| Formula | Space group | System | experimental value | Theory | Remark | Result |
|---|---|---|---|---|---|---|
| ThCr2Si2-type BaNi$_{2}$As$_{2}$(101) slab | - | d$_{slab}$ = 7.7 Å | - | DFT-PBEsol | - | surface energy per unit area 0.8 J/m^2 |
| rutile GeO$_{2}$(100) slab | P4$_{2}$/mnm | d$_{slab}$ = 4.4 Å | - | DFT (r2SCAN) | - | surface energy per unit area 1.1 J/m^2 |
| rhombohedral MgZn$_{4}$O$_{5}$ | R3m | neutral Zn-site vacancy (site 2 of 4), 30-atom cell, μ$_{i}$ = μ$_{i}$(pure element) | - | MACE-MPA-0 (machine-learned potential) | - | E$_{f}$ 4.8 eV |
| β-MnO$_{2}$(001) slab | - | d$_{slab}$ = 5.7 Å | - | DFT-PBEsol | not the ground state | surface energy per unit area 1.7 J/m^2 |
| Zr2SiGe | Pmn21 | (100) surface, 7.6 Å film | - | PET-MAD-S 1.6 (machine-learned potential) | - | surface energy per unit area 1.8 J/m^2 |
| MoPt2-type WPt$_{2}$ | - | Ta atom occupying a W lattice site, 1 of 9 replaced | - | optB88-vdW | doubtful: it includes the strain energy of another functional's geometry | substitution energy -1.4 eV |
| δ′-NbN(11-20) slab | P6$_{3}$/mmc | d$_{slab}$ = 4.5 Å | - | vdW-DF-cx | - | electronic DOS in a window of about ±0.2 eV centered on the Fermi energy 0.785 states/eV per atom |
| trigonal NaCu$_{4}$S$_{2}$O$_{2}$ | P3m1 | - | - | MACE-MPA-0 (machine-learned potential) | - | average volume per atom 14 Å^3/atom |
| h-MgO(11-20) slab | - | d$_{slab}$ = 10.5 Å | MgO (Fm-3m): surface energy = 1.2 J/m² (single crystal, solid-vapour) | DFT-PBE | doubtful: it includes the strain energy of another functional's geometry | surface energy per unit area 1.1 J/m^2 |
| rhombohedral ScAlO$_{3}$ | R3c | Pb atom occupying an Al lattice site, Pb doping level: 12.5% | - | DFT (r2SCAN) | - | net spin magnetization integrated over the cell 1 μB; largest local magnetic moment (spin contribution) 0.267 μB |
| 3R-WS2 | R3m | sheet, 1 layer | - | PBE+D3(BJ) | - | energy of cleavage 0.6 J/m^2 |
| R8 Si(10-11) slab | R-3 | d$_{slab}$ = 5.8 Å, hydrogen termination | - | DFT (LDA) | - | ionisation energy 4.8 eV |